Computed values

Q: What does HISS give for N on O's site near the interface of amorphous HfO2 on amorphous InGaZn4O7 (2.7 Å into the amorphous InGaZn4O7 from interface 1) (remark: one site in one model; the glass itself may hold the carrier; the same calculation in HSE06 missed its lab check)?
A: The (0/-1) charge transition level above the VBM of amorphous InGaZn4O7 is 2.60 eV.